Calculated properties

Crystal  Space group  System  Theory  Remark  Result
MgSnSbAs  Cc  -  SCAN  -  m$_{h}$* (harmonic average over directions) 0.115 m_e
CsRbCd2Sb2  P4mm  -  optB88-vdW  -  elastic tensor component C$_{33}$ 30.29 GPa; elastic tensor component C$_{44}$ 6.13 GPa; highest Γ-point phonon frequency of the simulation cell 121.5 cm^-1; ν$_{H}$ 0.300; aggregate compressional wave velocity V$_{P}$ 2.538 km s⁻¹; v$_{t}$ (polycrystal) 1.355 km s⁻¹
tetragonal InTlTi$_{6}$N$_{2}$  P4/mmm, no. 123  superlattice with a 1 + 1 repeat  r2SCAN  -  cell volume per atom 15 Å³/atom
tetragonal CuKC$_{2}$  P4$_{2}$/mmc, no. 131  -  HSE06  -  median photon energy hν for optical transitions 6.819 eV
monoclinic RhSiS  P2$_{1}$/c, no. 14  -  MACE-MPA-0 (machine-learned potential)  -  bulk modulus B 99 GPa
orthorhombic SnTiS$_{4}$  Imma, no. 74  superlattice with a 1 + 1 repeat  r2SCAN  -  mean interatomic distance between titanium and its 6 nearest neighbouring atoms 2.455 Å
tetragonal Bi$_{2}$Cd$_{2}$SrBaH$_{2}$  P4mm, no. 99  superlattice with a 1 + 1 repeat  M08-SO  -  median photon energy hν for optical transitions 5.445 eV
trigonal NiPt$_{2}$PdSiGe  P3m1, no. 156  superlattice with a 1 + 1 repeat  PBEsol  -  heat of formation -0.5 eV atom⁻¹
V2CoIrNi2Si6  Pc  2 + 2 superlattice  r2SCAN  -  m$_{h}$* (harmonic average over directions) 1.666 m_e
Ta2Pd5Ir5  P2/c  2 + 2 superlattice  PBEsol  -  cell volume per atom 15 Å³/atom
orthorhombic Cd$_{4}$Ir  Ccce, no. 68  -  r2SCAN  -  cell volume per atom 24 Å³/atom
tetragonal Cr$_{8}$NbTaHf$_{2}$  P$\bar{4}$m2, no. 115  superlattice with a 2 + 2 repeat  MACE-MPA-0 (machine-learned potential)  -  cell volume per atom 15 Å³/atom
Ti4Sn2CP  P-6m2  2 + 2 superlattice  r2SCAN  -  N(E) within ~0.4 eV of E$_{F}$ 0.568 states/eV per atom
MgMnSe2  P4/nmm  4 + 4 superlattice  r2SCAN  not the ground state  computed energy gap 0.1 eV
monoclinic Ag$_{2}$AsPSe$_{2}$  P2$_{1}$/m, no. 11  superlattice with a 1 + 1 repeat  PBEsol  -  cell volume per atom 23 Å³/atom
monoclinic Ir$_{2}$SiGeP$_{2}$  Pm, no. 6  superlattice with a 1 + 1 repeat  PBEsol  -  Debye characteristic temperature from elastic data 464.6 K